{"formula": "orthorhombic Li2NiO2", "xc": "B3PW91", "calculated smallest direct gap [eV]": 4.218}
{"formula": "TaN", "sg": "P63/mmc", "expt.": "TaN (ε, hexagonal B35): band gap = 0 eV (a metal, no gap)", "xc": "LDA", "calculated band gap [eV]": 0.00}